First-principles data

Compound & Space group & Functional & Result \\
\hline
calcium nickel arsenide Ca$_{2}$Ni$_{3}$As & R$\bar{3}$m & r²SCAN & volumetric mass density 5.799 g/cm^3; mean nearest-neighbour distance 2.676 Å; unit cell dimension a 5.181 Å; c-axis length 12.24 Å; average distance from the Ni site to its 12 nearest neighbors 2.780 Å \\
lithium silver fluoride Li$_{2}$AgF$_{3}$ & Immm & r²SCAN & volumetric mass density 4.578 g/cm^3; mean nearest-neighbour distance 2.002 Å; unit cell dimension a 2.901 Å; cell length b 4.713 Å; c-axis length 9.484 Å; average distance from the Li site to its 6 nearest neighbors 2.138 Å \\
CSi$_{7}$ & Pm & PBEsol & volumetric mass density 2.526 g/cm^3; mean nearest-neighbour distance 2.129 Å; unit cell dimension a 6.019 Å; cell length b 3.608 Å; c-axis length 6.317 Å; β (conventional cell) 90.50 deg \\
niobium selenide Nb$_{2}$Se$_{5}$ & C2/c & r²SCAN & volumetric mass density 5.475 g/cm^3; mean nearest-neighbour distance 2.427 Å; unit cell dimension a 15.74 Å; cell length b 6.607 Å; c-axis length 6.996 Å; β (conventional cell) 104.5 deg \\
AgCuCdSiSe$_{4}$ & I$\bar{4}$ & r²SCAN & volumetric mass density 5.441 g/cm^3; mean nearest-neighbour distance 2.404 Å; unit cell dimension a 5.833 Å; c-axis length 11.27 Å; average distance from the Si site to its 4 nearest neighbors 2.301 Å \\
KFeF6 & R-3m & HSE06 & volumetric mass density 2.906 g/cm^3; mean nearest-neighbour distance 1.893 Å; unit cell dimension a 7.547 Å; c-axis length 7.260 Å; average distance from the K site to its 12 nearest neighbors 2.960 Å \\
YCdNS & R$\bar{3}$m & r2SCAN+D3(BJ) & volumetric mass density 5.300 g/cm^3; mean nearest-neighbour distance 2.457 Å; unit cell dimension a 3.828 Å; c-axis length 36.64 Å; average distance from the Cd site to its 4 nearest neighbors 2.395 Å \\
TaSnS$_{2}$Se$_{2}$ & P3m1 & r2SCAN+D3(BJ) & volumetric mass density 6.472 g/cm^3; mean nearest-neighbour distance 2.577 Å; unit cell dimension a 3.513 Å; c-axis length 12.53 Å; average distance from the Sn site to its 6 nearest neighbors 2.634 Å \\